Calculated properties

formula & symmetry & system & method & remark & result \\
\hline
clean a-HfO$_2$ slab & - & O atom (in C2H3O2; bonded to C; accepting an H bond from O) of reacted acetic acid (split into C2H3O2 (on Hf) and H (on O)), coverage 0.84 per nm² & r2SCAN on r2SCAN+rVV10 geometries & one small patch, and a learned potential made the glass; other products may be lower & Bader charge of O (ground state) -1.21 e; Bader charge of O (with the core hole, counting its charge) -0.68 e; adsorbate's gain of Bader electrons with the core hole (which overstates the charge transfer) 0.18 \\
hydroxylated α-Al2O3(0001), with 15.3 bridging OH per nm² & - & surface O atom (bonded to 2 Al, and to Cu of the adsorbate; accepting an H bond from O; 0.1 Å below the adsorbate-free surface's top heavy atom) beside the adsorbed product of the step O-H* + [Cu(iPr-amd)]2 → O-Cu2(iPr-amd)* + HiPr-amd (iPr-amd = N,N'-diisopropylacetamidinato), coverage 0.73 per nm² & r2SCAN on r2SCAN+rVV10 geometries & the product may have lower forms & Bader charge of O (ground state) -1.46 e; Bader charge of O (with the core hole, counting its charge) -0.87 e \\
monoclinic ZrO$_2$ & #14 & O$_{i}$–Hf$_{Zr}$ pair, charge +2 & DFT-r2SCAN & - & Bader charge of O (one atom 3.5 Å from the defect's centre) -1.35 e; Bader charge of O (one atom 4.0 Å from the defect's centre) -1.34 e; Bader charge of O (one atom 4.3 Å from the defect's centre) -1.36 e; Bader charge of O (one atom 5.1 Å from the defect's centre) -1.34 e \\
bixbyite In$_2$O$_3$ & #206 & Ti$_{In}$–N$_{O}$ pair, charge +2, on the In site with 6 O at 2.13 to 2.23 Å & DFT-r2SCAN & - & Bader charge of O (one atom 4.4 Å from the defect's centre) -1.27 e; Bader charge of O (one atom 4.6 Å from the defect's centre) -1.27 e \\
a-Al$_2$O$_3$ between two Mo(110) contacts (6.2 extra O/nm²) & - & O atom (bonded to 4 Al at 1.84 to 2.08 Å; 2.5 Å from the defect's centre; 4.4 Å into the amorphous Al2O3 from the electrode's outer plane) at an O vacancy (3.7 Å into the amorphous Al2O3 from the electrode's outer plane) in a stack & DFT-r2SCAN & one small model of the interface; the stack has a lower, rebuilt form & Bader charge of O (ground state) -1.78 e; gain of electrons on the atom with a core hole (in the bands within about 1 eV of the Fermi level) 0.00 \\
a-SiO$_2$ (4.1 OH/nm²) & - & O atom (in C2H7O2Si; bonded to H and Si; donating an H bond to O) of the adsorbed product of the step O-SiMe(OMe)2* + H2O → O-SiMe(OH)(OMe)* + MeOH (earlier: SiMe(OMe)3 binds at O-H and loses OMe as MeOH), coverage 0.69 per nm² & r2SCAN on r2SCAN+rVV10 geometries & one small patch, and a learned potential made the glass; the surface is metastable, as it has a lower form; the product may have lower forms & Bader charge of O (ground state) -1.69 e; Bader charge of O (with the core hole, counting its charge) -1.03 e; adsorbate's gain of Bader electrons with the core hole (which overstates the charge transfer) 0.12 \\
bare (0001)-oriented titanium surface & - & O atom (in C4MoO4; bonded to C) of reacted Mo(CO)6 (split into C4MoO4 (on Ti), C (on Ti), O (on Ti) and CO (on Ti)), coverage 0.84 per nm² & r2SCAN on r2SCAN+rVV10 geometries & other products may be lower & Bader charge of O (ground state) -1.15 e \\
bare (110)-oriented copper surface & - & O atom (in CO; bonded to C) of the adsorbed product of the step CoCp(CO)2 → Co(C5H5)(CO)* + CO*, coverage 0.93 per nm² & r2SCAN on r2SCAN+rVV10 geometries & the product may have lower forms & Bader charge of O (ground state) -1.13 e; Bader charge of O (with the core hole, counting its charge) -0.73 e; adsorbate's gain of Bader electrons with the core hole (which overstates the charge transfer) 1.05 \\